DFT results

Q: What does DFT (r2SCAN) give for Ru3Sc2W (space group Cmmm)?
A: The shortest W–Ru distance is 2.63 angstrom and the shortest Sc–Ru distance is 2.73 angstrom.

Task: estimate the r2SCAN+rVV10 result for CaRbSb (space group P4/nmm).
Answer: shortest Ca–Sb distance 3.15 angstrom and shortest Rb–Sb distance 3.69 angstrom

Q: What does r2SCAN+U give for O12Ti4Y3 (space group Pnma)?
A: The shortest Ti–O distance is 1.82 angstrom and the shortest Y–O distance is 2.22 angstrom.

Q: What does DFT (r2SCAN) give for Mn7GaN2 (space group P4/mmm)?
A: The shortest Mn–N distance is 1.93 angstrom, the shortest Mn–Ga distance is 2.76 angstrom and the Mn–Mn nearest-neighbor distance is 2.76 angstrom.

Q: What does DFT (r2SCAN) give for Be6N4OSr (space group C2/c)?
A: The shortest Be–O distance is 1.56 angstrom, the shortest Be–N distance is 1.66 angstrom and the shortest Sr–O distance is 2.61 angstrom.

Task: estimate the r2SCAN+rVV10 result for CrSe4Te2W2 (space group Pc).
Answer: shortest W–Se distance 2.54 angstrom and shortest Cr–Te distance 2.66 angstrom

Q: What does DFT (r2SCAN) give for AuCuP2Sr2 (space group P-6m2)?
A: The shortest Au–P distance is 2.45 angstrom, the shortest Cu–P distance is 2.45 angstrom and the shortest Sr–Cu distance is 3.22 angstrom.

Q: What does r2SCAN+rVV10 give for Cr3Fr2Se6 (space group C2/m)?
A: The shortest Cr–Se distance is 2.54 angstrom and the shortest Fr–Se distance is 3.58 angstrom.

Q: What does DFT (r2SCAN) give for Ta2Pd3Pt4 (space group C2/m)?
A: The shortest Pd–Pt distance is 2.73 angstrom, the shortest Ta–Pd distance is 2.75 angstrom and the Pt–Pt nearest-neighbor distance is 2.77 angstrom.

Task: estimate the DFT (r2SCAN) result for GaLa4Ni (space group P2_1/m).
Answer: shortest La–Ni distance 2.74 angstrom and shortest La–Ga distance 3.16 angstrom

Task: estimate the DFT (r2SCAN) result for Ga5Ir4Ru (space group P4/mmm).
Answer: shortest Ru–Ga distance 2.57 angstrom and shortest Ir–Ga distance 2.59 angstrom

Q: What does r2SCAN+rVV10 give for K2PmPuTe4 (space group P2/m)?
A: The shortest Pm–Te distance is 3.16 angstrom, the shortest Pu–Te distance is 3.16 angstrom and the shortest K–Te distance is 3.49 angstrom.

Q: What does DFT (r2SCAN) give for La2O6W (space group P2_1/c)?
A: The shortest W–O distance is 1.91 angstrom and the shortest La–O distance is 2.39 angstrom.

Q: What does DFT (r2SCAN) give for Cu4MnZn7 (space group P-1)?
A: The shortest Cu–Zn distance is 2.55 angstrom and the shortest Mn–Cu distance is 2.62 angstrom.

Task: estimate the DFT (r2SCAN) result for HfNi15Zn4 (space group P4/mmm).
Answer: Ni–Ni nearest-neighbor distance 2.48 angstrom, shortest Ni–Zn distance 2.48 angstrom and shortest Hf–Ni distance 2.54 angstrom

Task: estimate the r2SCAN+rVV10 result for SeTeV (space group C2/m).
Answer: shortest V–Se distance 2.45 angstrom and shortest V–Te distance 2.72 angstrom